monoclinic InSeBr (indium selenobromide) in No. 14; HSE06 with independent particles, at long wavelengths; long-wave birefringence by independent particles on HSE06's bands: 0.132; long-wave refractive index by independent particles on HSE06's bands: 2.32
Ag2SnTeSe2 in Cmc21; HSE06 with independent particles, at long wavelengths; long-wave birefringence by independent particles on HSE06's bands: 0.056; long-wave refractive index by independent particles on HSE06's bands: 2.84
rhombohedral GaMoF6 in No. 148; HSE06 with independent particles, at long wavelengths; long-wave birefringence by independent particles on HSE06's bands: 0.004; long-wave refractive index by independent particles on HSE06's bands: 1.52
orthorhombic Bi2TeO6 in No. 64; HSE06 with independent particles, at long wavelengths; long-wave birefringence by independent particles on HSE06's bands: 0.059; long-wave refractive index by independent particles on HSE06's bands: 2.20
tetragonal SrMnBiF in No. 129; HSE06 with independent particles, at long wavelengths; long-wave birefringence by independent particles on HSE06's bands: 0.232; long-wave refractive index by independent particles on HSE06's bands: 2.82
tetragonal Sr2AmZrO6 in No. 123; HSE06 with independent particles, at long wavelengths; long-wave birefringence by independent particles on HSE06's bands: 0.049; long-wave refractive index by independent particles on HSE06's bands: 1.98
orthorhombic chromium(III) vanadate in No. 63; HSE06 with independent particles, at long wavelengths; long-wave birefringence by independent particles on HSE06's bands: 0.111; long-wave refractive index by independent particles on HSE06's bands: 2.13
monoclinic K3GaO3 in No. 12; HSE06 with independent particles, at long wavelengths; long-wave birefringence by independent particles on HSE06's bands: 0.035; long-wave refractive index by independent particles on HSE06's bands: 1.63